Computed values

Sr3CuMnO6 in #15 / r²SCAN+U / electron density of states mass 9.8 m_e / effective density of conduction states at 300 K 7.7e+20 per cm³ / distance to the next conduction band of its spin 0.70 eV / hole mass 10 m_e / hole density of states mass 13 m_e / effective density of valence states at 300 K 1.2e+21 per cm³
RbSO4F in #2 / DFT-r2SCAN / electron density of states mass 12 m_e / effective density of conduction states at 300 K 1.1e+21 per cm³ / distance to the next conduction band 0.00 eV / hole mass 15 m_e / hole density of states mass 17 m_e / effective density of valence states at 300 K 1.7e+21 per cm³
YBi2FeO6 in #146 / r²SCAN+U / electron density of states mass 16 m_e / effective density of conduction states at 300 K 1.6e+21 per cm³ / distance to the next conduction band of its spin 0.00 eV / hole mass 3.2 m_e / hole density of states mass 5.9 m_e / effective density of valence states at 300 K 3.6e+20 per cm³
C20H30MnN16O4S2 in #2 / r²SCAN+rVV10 / electron density of states mass 17 m_e / effective density of conduction states at 300 K 1.7e+21 per cm³ / distance to the next conduction band of its spin 0.02 eV / distance to the conduction bottom of the other spin 0.00 eV / hole density of states mass 13 m_e / effective density of valence states at 300 K 1.1e+21 per cm³
Tl2Bi2US6 in #12 / r²SCAN+rVV10 / electron density of states mass 5.7 m_e / effective density of conduction states at 300 K 3.4e+20 per cm³ / distance to the next conduction band of its spin 0.00 eV / hole mass 12 m_e / hole density of states mass 7.7 m_e / effective density of valence states at 300 K 5.4e+20 per cm³
Cs2AgCmBr6 in #225 / r²SCAN+rVV10 / electron density of states mass 22 m_e / effective density of conduction states at 300 K 2.5e+21 per cm³ / distance to the next conduction band of its spin 0.12 eV / hole mass 0.64 m_e / hole density of states mass 2.0 m_e / effective density of valence states at 300 K 7.2e+19 per cm³
Tl2MgSiS4 in #121 / DFT-r2SCAN / electron density of states mass 0.38 m_e / effective density of conduction states at 300 K 5.8e+18 per cm³ / distance to the next conduction band 2.65 eV / hole mass 0.80 m_e / hole density of states mass 1.4 m_e / effective density of valence states at 300 K 4e+19 per cm³
K3CePu2O9 in Cm / DFT-r2SCAN / electron density of states mass 8.1 m_e / effective density of conduction states at 300 K 5.7e+20 per cm³ / distance to the next conduction band of its spin 0.13 eV / distance to the conduction bottom of the other spin 0.60 eV / hole mass 6.2 m_e / hole density of states mass 8.4 m_e
BaAgScS3 in #63 / DFT-r2SCAN / electron density of states mass 1.1 m_e / effective density of conduction states at 300 K 3e+19 per cm³ / distance to the next conduction band 0.09 eV / hole mass 0.86 m_e / hole density of states mass 0.97 m_e / effective density of valence states at 300 K 2.4e+19 per cm³
K4U3NpO12 in #229 / r²SCAN+U / electron density of states mass 13 m_e / effective density of conduction states at 300 K 1.2e+21 per cm³ / distance to the next conduction band of its spin 0.16 eV / hole density of states mass 18 m_e / effective density of valence states at 300 K 2e+21 per cm³ / distance to the next valence band of its spin 0.44 eV
Y3Mg2Sb3O14 in #166 / DFT-r2SCAN / electron density of states mass 0.42 m_e / effective density of conduction states at 300 K 6.8e+18 per cm³ / distance to the next conduction band 1.63 eV / hole mass 2.1 m_e / hole density of states mass 7.8 m_e / effective density of valence states at 300 K 5.4e+20 per cm³
Li6RuN4 in #137 / DFT-r2SCAN / electron density of states mass 3.0 m_e / effective density of conduction states at 300 K 1.3e+20 per cm³ / distance to the next conduction band of its spin 0.45 eV / hole mass 3.7 m_e / hole density of states mass 3.7 m_e / effective density of valence states at 300 K 1.8e+20 per cm³
RbEuW2O8 in C2/c / DFT-r2SCAN / electron density of states mass 11 m_e / effective density of conduction states at 300 K 8.6e+20 per cm³ / distance to the next conduction band of its spin 0.01 eV / hole mass 6.8 m_e / hole density of states mass 5.5 m_e / effective density of valence states at 300 K 3.3e+20 per cm³
CsKSiO3 in P-1 / DFT-r2SCAN / electron density of states mass 0.44 m_e / effective density of conduction states at 300 K 7.2e+18 per cm³ / distance to the next conduction band 1.54 eV / hole mass 8.9 m_e / hole density of states mass 9.9 m_e / effective density of valence states at 300 K 7.8e+20 per cm³
TiVO4 in #31 / r²SCAN+U / electron density of states mass 3.5 m_e / effective density of conduction states at 300 K 1.7e+20 per cm³ / distance to the next conduction band of its spin 0.00 eV / distance to the conduction bottom of the other spin 0.41 eV / hole mass 3.6 m_e / hole density of states mass 4.6 m_e
Cs2FeTe2 in #72 / r²SCAN+rVV10 / electron density of states mass 9.0 m_e / effective density of conduction states at 300 K 6.8e+20 per cm³ / distance to the next conduction band of its spin 0.00 eV / hole mass 30 m_e / hole density of states mass 10 m_e / effective density of valence states at 300 K 8.3e+20 per cm³